Computed values

1. Sc₃MgC₄ [Immm]: r2SCAN meta-GGA elastic tensor component C44 110 GPa, elastic tensor component C55 102 GPa, elastic tensor component C66 117 GPa
2. C₁₆H₈N₆ [P2₁/c]: HSE06 hybrid DFT theoretical band-gap energy 3.02 eV
3. C₄H₂₀Cl₄CoN₂O₄ [P1̄]: r2SCAN+U+rVV10 electron DOS effective mass 13 m_e, effective conduction band density of states (300 K) 1.2e+21 cm^-3, energy separation to the next conduction band of the same spin 0.88 eV, energy distance to the bottom of the conduction band of opposite spin 1.45 eV, valence-band hole effective mass 5.3 m_e, m*_DOS,h 7.7 m_e
4. La4Sb2AsN2 [C2/m]: r2SCAN+rVV10 resistivity–mean free path product along the worst axis 190 ×10⁻¹⁶ Ω m²
5. Cs₂BaNb₂O₇ [C2/m]: r2SCAN meta-GGA hull distance 0.0 meV/atom, E_coh per atom 5.85 eV per atom, density ρ 5.81 g/cm^3
6. Fr₅OsO₆ [C2/m]: r2SCAN meta-GGA absolute local spin moment on Os including SOC 0.37 μ_B, net spin magnetisation including spin-orbit coupling 0.93 μB per formula unit
7. Bi₅O₂S₅ [C2/m]: r2SCAN meta-GGA cell volume per atom 23.0 Å³/atom
8. C₄H₅O₃F₃ [P1̄]: r2SCAN meta-GGA electronic band gap at the r2SCAN level without SOC 5.45 eV
9. Mg₉GaSn₂ [P4/mmm]: r2SCAN meta-GGA per-atom electron population of the occupied Ga(4s) states 1.7, barycentre of the filled part of the Ga 4s band referenced to the Fermi energy -6.05 eV, per-atom electron population of the occupied Ga(4p) states 3.5, barycentre of the filled part of the Ga 4p band referenced to the Fermi energy -2.37 eV, per-atom electron population of the occupied Sn(5s) states 1.8, barycentre of the filled part of the Sn 5s band referenced to the Fermi energy -7.50 eV
10. BaV₈O₁₆ [P1̄]: HSE06 hybrid DFT largest absolute integrated magnetization in any V atomic sphere 1.46 μ_B
11. Li₅Pd₆Sn [Cmmm]: r2SCAN meta-GGA mean net atomic charge of Li from Bader analysis 0.85 e, mean net atomic charge of Pd from Bader analysis -0.81 e, mean net atomic charge of Sn from Bader analysis 0.63 e
12. Zr₃TaCo₈ [R3m]: r2SCAN meta-GGA slope of ln(magnetic moment) vs. ln(volume) 1.70, incompressibility K 181 GPa
13. Cd₂P₂O₇·2H₂O [P1̄]: r2SCAN shifted to the HSE06 gap refractive index in the long-wavelength limit 1.65, optical dielectric constant 2.71, n at 589 nm 1.66, birefringence Δn at long wavelengths 0.013, optical anisotropy Δn (589 nm) 0.013, Abbe number 67
14. CsFeInF₆ [C2]: r2SCAN+U average Bader volume per Cs atom 37.6 Å³, average Bader volume per Fe atom 10.0 Å³, average Bader volume per In atom 11.5 Å³, average Bader volume per F atom 16.9 Å³
15. Sr2PaScSb4 [P2/m]: r2SCAN shifted to the HSE06 gap with spin–orbit coupling theoretical optical absorption onset relative to E_g 0.35 eV, threshold energy for direct absorption of 10 per micrometer 1.10 eV, direct optical absorption coefficient α at λ = 589 nm 45 per μm, ideal solar conversion efficiency of a 0.5 micron thick PV cell without phonon-assisted absorption 5.3 %
16. K3Mn2USe6 [C2/m]: r2SCAN+rVV10 formation energy -1.31 eV per atom
17. Mn₅Co₆Si [Immm]: r2SCAN meta-GGA minimum Co–Si interatomic distance 2.42 Å, minimum Mn–Co interatomic distance 2.43 Å
18. K₃LiPu₂O₆ [C2/m]: r2SCAN meta-GGA magnetic moment 0.00 μB/atom
19. MgBe₂H₆ [Ibam]: r2SCAN shifted to the HSE06 gap refractive index in the long-wavelength limit 1.68, optical dielectric constant 2.83, n at 589 nm 1.71, birefringence Δn at long wavelengths 0.035, optical anisotropy Δn (589 nm) 0.039, Abbe number 34
20. Sr₅NpN₅ [C2]: r2SCAN meta-GGA effective mass of holes in the [101̄] direction 2.3 m_e, effective mass of holes in a direction inclined at 26° to [101] 5.4 m_e, m_h* along b 6.5 m_e
21. LiBa₂CuAs₂ [P6̄m2]: r2SCAN+rVV10 average Bader volume per Li atom 3.9 Å³, average Bader volume per Ba atom 27.8 Å³, average Bader volume per Cu atom 19.0 Å³, average Bader volume per As atom 37.8 Å³
22. Gd₄Fe₄O₁₁ [P1]: r2SCAN+U cell volume per atom 12.3 Å³/atom
23. Ba4Zn6F19 [I23]: r2SCAN meta-GGA optical dielectric constant (real part, 633 nm) 1.4, imaginary relative permittivity (2nk) at 633 nm 0.15
24. TiAgAuZn [F4̄3m]: r2SCAN meta-GGA minimum Ag–Zn interatomic distance 2.75 Å, minimum Ti–Ag interatomic distance 2.75 Å, minimum Ti–Au interatomic distance 2.75 Å
25. La₄PTeS₂ [P2/m]: r2SCAN+rVV10 spectral width of the indefinite-permittivity range 0.00 eV, mean imaginary part of the interband dielectric function from 800 to 2500 nm 15
26. K₃Ce₂PaTe₆ [C2/m]: r2SCAN+rVV10 cell volume per atom 37.4 Å³/atom
27. Ba₅YS₆ [C2/m]: r2SCAN+rVV10 mean net atomic charge of Ba from Bader analysis 1.38 e, mean net atomic charge of Y from Bader analysis 2.00 e, mean net atomic charge of S from Bader analysis -1.49 e
28. YSc₃Fe [Pm3̄m]: r2SCAN with spin–orbit coupling local orbital moment on Y for spin quantisation along the a axis -0.002 μ_B, local orbital moment on Fe for spin quantisation along the a axis 0.023 μ_B
29. Bi₂ScAlO₆ [P2₁/c]: r2SCAN meta-GGA per-atom electron population of the occupied Bi(6s) states 1.8, occupied Bi 6s band centre relative to the VBM -8.52 eV, per-atom electron population of the occupied Bi(6p) states 1.3, occupied Bi 6p band centre relative to the VBM -4.10 eV, per-atom electron population of the occupied Sc(3d) states 1.2, occupied Sc 3d band centre relative to the VBM -3.53 eV
30. La2Nb3Si4 [P21/c]: r2SCAN meta-GGA (remark: metallic, and in good metals electrons carry most of the heat) B/G ratio 1.52, speed of sound (longitudinal) 6.06 km/s, transverse elastic wave velocity v_t 3.59 km/s, mean sound velocity v_m 3.98 km/s, Θ_D 439 K, minimum lattice thermal conductivity 1.0 W/(m·K)
31. Ba₂VO(PO₄)₂ [C2/c]: r2SCAN+U average Bader volume per Ba atom 24.7 Å³, average Bader volume per V atom 7.8 Å³, average Bader volume per P atom 2.8 Å³, average Bader volume per O atom 16.4 Å³
32. CrB-type HfAl: r2SCAN meta-GGA Hf-site V_zz -22.5 ×10²¹ V/m², EFG asymmetry parameter η at the Hf site 0.45, modulus of the hafnium nuclear quadrupole coupling e²Qq/h 1829 MHz, highest ν_NQR(Hf) 384 MHz, Al-site V_zz 2.05 ×10²¹ V/m², EFG asymmetry parameter η at the Al site 0.26